First-principles data

When amorphous Si64B36 oxynitride with 15% N is calculated with r2SCAN meta-GGA (remark: a learned potential made the glass), the static relative permittivity ε_r is 4.06.
We ran r2SCAN with HSE06's shift on melt-quenched amorphous Ta-Nb-Al-O (cation ratio Ta:Nb:Al = 78:17:5) (remark: a learned potential made the glass) and found that its theoretical E_Tauc is 4.47 eV and its optical constant n at 633 nm is 2.090.
We ran r2SCAN+rVV10 on melt-quenched amorphous La22.9Zr15.3O55.6N6.2 (remark: a learned potential made the glass) and found that its gravimetric density is 5.987 g/cm^3, its Young's modulus is 96.9 GPa, its average number of nearest neighbors per cation is 6.41, its average bond length is 2.357 Å and its formation energy is -3.49 eV/atom.
When melt-quenched amorphous Si-Zr-B-O (cation ratio Si:Zr:B = 76:16:8) is calculated with r2SCAN meta-GGA (remark: a learned potential made the glass), the static relative permittivity ε_r is 5.37.
We ran r2SCAN with HSE06's shift on amorphous Sb45Ge16S39 (remark: a learned potential made the glass) and found that its optical constant n at 1550 nm is 4.276.
When melt-quenched amorphous titanium lanthanum oxide (Ti0.55La0.45O1.775) is calculated with r2SCAN with HSE06's shift (remark: a learned potential made the glass), the theoretical E_Tauc is 4.45 eV and the optical constant n at 633 nm is 2.187.
We ran r2SCAN+rVV10 on melt-quenched amorphous AsSe6S3 (remark: a learned potential made the glass) and found that its gravimetric density is 3.611 g/cm^3, its Young's modulus is 12.0 GPa, its average CN is 2.10, its average bond length is 2.295 Å and its formation energy is 0.0715 eV/atom.
When amorphous La50Bi39Hf11 oxide is calculated with r2SCAN with HSE06's shift (remark: a learned potential made the glass), the theoretical E_Tauc is 3.58 eV and the optical constant n at 633 nm is 2.191.